{"compound": "C10H12Br10S8", "space_group": "P-1", "system": "(001) surface, ending in H over H and C, from the bulk band edges", "method": "hybrid DFT (HSE06)", "electron affinity [eV]": 3.47}
{"compound": "Pd3Se", "space_group": "Cmcm", "system": "(001) surface, top layer half a plane of Pd, then Pd2Se", "method": "DFT (r2SCAN)", "outer atoms move out from slab middle (Pd) [Å]": -0.34}
{"compound": "BeTe", "space_group": "F-43m", "system": "(110) surface, ending in BeTe over BeTe", "method": "DFT (r2SCAN)", "surface energy [J/m²]": 0.45}
{"compound": "MgCN2", "space_group": "P63/mmc", "system": "native N interstitial (N_i)", "method": "r2SCAN with HSE06 band edges", "transition level above valence band (+1/0) [eV]": 0.58, "transition level below conduction band (+1/0) [eV]": 4.38, "transition level above valence band (0/-1) [eV]": 2.46, "transition level below conduction band (0/-1) [eV]": 2.51, "transition level above valence band (-1/-2) [eV]": 4.03, "transition level below conduction band (-1/-2) [eV]": 0.94}
{"compound": "RuP3", "space_group": "P-1", "system": "N at the P position (N_P), site 2i at 0.16 0.78 0.34", "method": "r2SCAN with HSE06 band edges", "emission width at 300 K (hole capture at charge -1) [eV]": 0.26}
{"compound": "CuHgSeBr", "space_group": "Pmma", "system": "Se on Br's site, site 2e at 0.25 0 0.49, in equilibrium with the phases into which the crystal would decompose", "method": "r2SCAN+rVV10 with HSE06 band edges", "remark": "further charges may be stable", "formation energy with Fermi level at valence band top (charge 0) [eV]": 1.09, "formation energy with Fermi level at valence band top (charge -1) [eV]": 1.58}
{"compound": "AlScTeO6", "space_group": "P-31c", "system": "Sc vacancy (V_Sc)", "method": "hybrid DFT (HSE06)", "transition level above valence band (-2/-3) [eV]": 1.67, "transition level below conduction band (-2/-3) [eV]": 3.62}
{"compound": "eta-carbide-type Cu3Ti3O", "system": "isolated As impurity", "method": "DFT (r2SCAN)", "remark": "it replaces Cu", "heat of solution at saturation [eV]": 0.82, "change of volume [Å³ per solute atom]": 1.6}
{"compound": "As2SeS2", "space_group": "P21/c", "system": "S vacancy (V_S), site 4e at 0.37 0.63 0.38", "method": "DD-RSH-CAM", "remark": "further charges may be stable", "transition level above valence band (+2/0) [eV]": 0.58, "transition level below conduction band (+2/0) [eV]": 1.37}
{"compound": "Be2SrN2", "space_group": "I4/mcm", "system": "native N interstitial (N_i), in the growth that favours it most", "method": "r2SCAN with HSE06 band edges", "formation energy with Fermi level at valence band top (charge +1) [eV]": 2.45, "formation energy with Fermi level at valence band top (charge 0) [eV]": 3.28, "formation energy with Fermi level at valence band top (charge -1) [eV]": 4.82, "formation energy with Fermi level at valence band top (charge -2) [eV]": 8.22, "formation energy with Fermi level at valence band top (charge -3) [eV]": 11.23}
{"compound": "hexagonal La2O3", "space_group": "P-3m1", "system": "N–vacancy defect pair (N_O–V_O)", "method": "DFT (r2SCAN)", "remark": "a level of N_O–v_O may be missing", "transition level above valence band (+4/+2) [eV]": 0.97, "transition level above valence band (+2/+1) [eV]": 1.27, "transition level above valence band (+1/0) [eV]": 3.11, "transition level above valence band (0/-1) [eV]": 3.66, "transition level above valence band (-1/-2) [eV]": 4.32, "transition level above valence band (-2/-3) [eV]": 4.26}
{"compound": "pyrochlore Sn2Lu2O7", "system": "Sn on the Lu site (Sn_Lu)", "method": "hybrid DFT (HSE06)", "transition level above valence band (+1/-1) [eV]": 2.92, "transition level below conduction band (+1/-1) [eV]": 1.50}
{"compound": "AgPO3", "space_group": "P21/c", "system": "(10-1) surface, top layer O, then Ag, PO2, O and P, from the bulk band edges", "method": "DFT (r2SCAN)", "ionization potential [eV]": 6.65}
{"compound": "Ba3V1.5As0.5O8", "space_group": "R-3m", "system": "random alloy", "method": "DFT (r2SCAN)", "volume [Å³ per atom]": 15.9}
{"compound": "Sr2Si2Se5", "space_group": "P21/c", "system": "Si vacancy (V_Si), site 4e at 0.49 0.02 0.69", "method": "r2SCAN+rVV10 with HSE06 band edges", "remark": "further charges may be stable", "transition level above valence band (+2/0) [eV]": 0.66, "transition level below conduction band (+2/0) [eV]": 2.19, "transition level above valence band (0/-1) [eV]": 1.65, "transition level below conduction band (0/-1) [eV]": 1.20, "transition level above valence band (-1/-2) [eV]": 1.74, "transition level below conduction band (-1/-2) [eV]": 1.11}
{"compound": "Ag2In2Te3S", "space_group": "C2", "system": "(001) surface, ending in Te over In, from the bulk band edges", "method": "r2SCAN+rVV10", "electron affinity [eV]": 4.78}
{"compound": "Mg2BaSb2", "space_group": "P-3m1", "system": "(0001) surface, top layer half a plane of Ba, then Sb, from the bulk band edges", "method": "r2SCAN+rVV10", "remark": "The ionisation energy lies outside the usual range, so it may be wrong", "ionization potential [eV]": 1.72}
{"compound": "CoP2", "space_group": "P21/c", "system": "(001) surface, top layer P, then P and Co, from the bulk band edges", "method": "hybrid DFT (HSE06)", "electron affinity [eV]": 4.82}
{"compound": "CaCN2", "space_group": "R-3m", "system": "N vacancy (V_N), in the growth that favours it most", "method": "r2SCAN with HSE06 band edges", "formation energy with Fermi level in mid gap [eV]": 0.71}
{"compound": "SnAgF5", "space_group": "C2/c", "system": "(110) surface, top layer Ag, then F", "method": "DFT (r2SCAN)", "surface energy [J/m²]": 0.22}
{"compound": "CdHgTe2", "space_group": "P3m1", "system": "Te on the Cd site (Te_Cd)", "method": "r2SCAN+rVV10 with HSE06 band edges", "remark": "further charges may be stable", "zero phonon line (electron capture at charge +1) [eV]": 0.44, "relaxation energy (electron capture at charge +1) [eV]": 0.41, "mean phonon energy (electron capture at charge +1) [meV]": 12, "lower bound on the Huang Rhys factor (electron capture at charge +1)": 33.4, "classical barrier to nonradiative capture (electron capture at charge +1) [eV]": 0.00}
{"compound": "L12 FeNi3", "space_group": "Pm-3m", "system": "dilute Rh solute", "method": "DFT (r2SCAN)", "remark": "it replaces Ni; with a chemical potential of -0.16 eV for the replaced atom", "heat of solution from its element [eV]": -0.12}
{"compound": "Cr3C2", "space_group": "Pnma", "system": "neutral Cr vacancy, site 4c at 0.02 0.25 0.1, Cr-rich", "method": "DFT (r2SCAN)", "unrelaxed formation energy [eV]": 2.16, "change of net moment [μB]": 4.9}
{"compound": "SbAs2", "space_group": "C2/m", "method": "r2SCAN+rVV10", "exfoliation energy [meV/Å²]": 23.3, "exfoliation energy [meV/atom]": 116, "layer states at Fermi level [per eV per atom]": 0.10, "layer work function [eV]": 4.94, "layer thickness between outermost nuclei [Å]": 3.04}
{"compound": "Ga2InN3", "space_group": "Cmc21", "system": "Ga on the In site (Ga_In), in equilibrium with the phases into which the crystal would decompose", "method": "r2SCAN with HSE06 band edges", "formation energy with Fermi level at valence band top (charge 0) [eV]": 0.23}
{"compound": "La5Si4", "space_group": "P41212", "system": "(110) surface, top layer half a plane of La, then 2 Si", "method": "DFT (r2SCAN)", "tensile surface stress averaged over directions [N/m]": 1.4}
{"compound": "cubic Hf3N4", "system": "H interstitial defect (H_i), in the growth that favours it most", "method": "r2SCAN with HSE06 band edges", "formation energy with Fermi level at valence band top (charge +1) [eV]": 0.88, "formation energy with Fermi level at valence band top (charge 0) [eV]": 2.82, "formation energy with Fermi level at valence band top (charge -1) [eV]": 5.30}
{"compound": "CuAu-I ordered InGaAs2", "space_group": "P-4m2", "system": "Be on Ga's site next to a vacancy of As, an ordered alloy", "method": "DFT (r2SCAN)", "metastable transition level above valence band (+2/+1) [eV]": 0.03}
{"compound": "Ag2TeS3", "space_group": "Cc", "system": "S vacancy (V_S), site 4a at 0.26 0.46 0.68", "method": "hybrid DFT (HSE06)", "remark": "further charges may be stable", "transition level above valence band (+2/0) [eV]": 0.44, "transition level below conduction band (+2/0) [eV]": 1.83}
{"compound": "Cu4SrAs2", "space_group": "R-3m", "system": "(0001) surface, top layer Cu, then Cu and As", "method": "DFT (r2SCAN)", "outer atoms move out from slab middle (Cu) [Å]": -0.43}
{"compound": "TiO2", "system": "P_i migration, rutile, 5+ charge state", "method": "RPA+ on r2SCAN's orbitals", "remark": "In r2SCAN a form with the displaced host atom further from the guest, or the host further rearranged, lies up to 0.5 eV below the lowest compact form; this method missed its lab check", "migration barrier (along [0 0 1]) [eV]": 0.66}
{"compound": "Sn3In3Mg2", "space_group": "Pmmm", "system": "(112) surface, top layer Sn3In3Mg2, then Sn3In3Mg2", "method": "DFT (r2SCAN)", "surface energy [J/m²]": 0.38}